| Compound | System | Theory | Remark | Result |
|---|---|---|---|---|
| Cl_O in amorphous In-Ga-Zn-O (In:Ga:Zn = 1:3:6) | O site, pre-defect bonds 1.82/1.83 Å to Ga and 1.98 Å to Zn, E_F = E_C, vs. ½Cl2 and ½O2 | DFT-r2SCAN | a learned potential made the glass; not checked against measurements; one site in one model; includes a lasting rearrangement of the glass | formation energy (charge +1) 2.40 eV |
| V_In close to the interface of Al2O3 and In-terminated InP(001) | 0.2 Å into the InP from interface 1, the upper cation-terminated (001) face of InP against Al2O3, at a site bonded to 3 O + 2 P, Fermi level at the VBM of InP, against tetragonal In | DFT-HSE06 | one site in one model; a charge may be bound only by the small cell; a hybrid's energy for a metal is a doubtful reference; not checked against measurements | formation energy (charge -2) 5.48 eV |
| CHCHCC adsorbate on the Al/Ru-terminated RuAl(110) facet | - | rev-vdW-DF2 | this method missed its lab check | formation energy (against CH4(g) and H2(g)) 4.52 eV |
| O_i near the a-ZrO2/a-Al2O3 interface | 5.3 Å into the amorphous ZrO2 from interface 1, bonded to 1 O + 2 Zr at charge +2, bonded to 3 Zr at charge -2, Fermi level at the VBM of amorphous ZrO2, against O2 molecules | DFT-r2SCAN | one site in one model; not converged with the cell's size; its depth differs with its charge; not checked against measurements | formation energy (charge -1) 2.10 eV; formation energy (charge -2) 2.40 eV |